crystal  symmetry  system  theory  remark  ⁶⁷Zn HFC tensor eigenvalue of least magnitude [MHz]  zinc-67 hyperfine interaction along the principal axis of intermediate coupling strength [MHz]  largest-magnitude principal value of the ⁶⁷Zn hyperfine tensor [MHz]
wurtzite GaN  P63mc  Zn atom occupying a Ga lattice site next to a Zn atom occupying a Ga lattice site (Zn_Ga–Zn_Ga), charge -1, spin 1/2, about Cs symmetry, nucleus: Zn with 4 N at 1.99 to 2.06 Å, part of the defect, 2.06 Å from the atom with the most spin, mean of 2 alike  hybrid DFT (HSE06)  the isotropic part lacks core polarization  -24.9  -39.7  -47.5
zincite (ZnO)  -  Cu atom occupying a Zn lattice site next to a Mg atom occupying a Zn lattice site (Cu_Zn–Mg_Zn), charge +1, spin 1, about C1 symmetry, nucleus: Zn with 4 O at 1.95 to 2.04 Å, 3.31 Å from the atom with the most spin  hybrid DFT (HSE06)  the isotropic part lacks core polarization  -3.14  -3.65  -4.57